Q: What does rev-vdW-DF2//r2SCAN+rVV10 give for MoO2Cl2 adsorbed on a full inhibitor layer of aniline (bound by aniline + OH* → C6H6N* + H2O; 4.6 per nm²), less one molecule per cell, on hydroxylated monoclinic HfO2(-111) slab with a terminal OH density of 2.3 nm⁻² and a bridging OH density of 2.3 nm⁻² (1.31 nm² cell) (remark: not checked against measurements)?
A: The ΔE_ads for the molecularly adsorbed state (negative = stable) is -1.01 eV.

Q: What does rev-vdW-DF2//r2SCAN+rVV10 give for H2 adsorbed on a full inhibitor layer of butanoic acid (bound by nPrCOOH → C4H7O2* + ½ H2; 5.6 per nm²) on clean TiN(100) (1.78 nm² cell) (remark: r2SCAN+rVV10 missed its lab check on layers' densities and losses)?
A: The ΔE_ads for the molecularly adsorbed state (negative = stable) is -0.04 eV.

Q: What does rev-vdW-DF2//r2SCAN+rVV10 give for MoCl5 adsorbed on a full inhibitor layer of (3-aminopropyl)triethoxysilane (bound by APTES → SiC7H18NO2* + C2H5O*; 1.3 per nm²) on bare W(110) (1.48 nm² cell) (remark: not checked against measurements; the adsorbed precursor is ionized, so this holds only at about one per cell; the reference layer relaxed to a lower form)?
A: The ΔE_ads for the molecularly adsorbed state (negative = stable) is -2.22 eV.

Task: estimate the HSE06-D3(BJ)//r2SCAN+rVV10 result for bis(1-dimethylamino-2-propoxo)copper adsorbed on a full inhibitor layer of (dimethylamino)trimethylsilane (bound by SiMe3(NMe2) + H* → SiC3H9* + C2H7N; 2.8 per nm²) on amorphous SiO2 with 4.1 OH/nm² (1.45 nm² cell) (remark: not checked against measurements; crowded by its periodic images; one patch of a glass that a learned potential made; the slab has a lower form).
Answer: ΔE_ads for the molecularly adsorbed state (negative = stable) -0.76 eV

Task: estimate the rev-vdW-DF2//r2SCAN+rVV10 result for bis(acetylacetonato)dicarbonylruthenium adsorbed on a full inhibitor layer of bis(dimethylamino)dimethylsilane (bound by SiMe2(NMe2)2 → SiC6H17N2* + ½ H2; 1.9 per nm²), less one molecule per cell, on clean (0001) surface of ruthenium (1.57 nm² cell) (remark: not checked against measurements).
Answer: ΔE_ads for the molecularly adsorbed state (negative = stable) -2.04 eV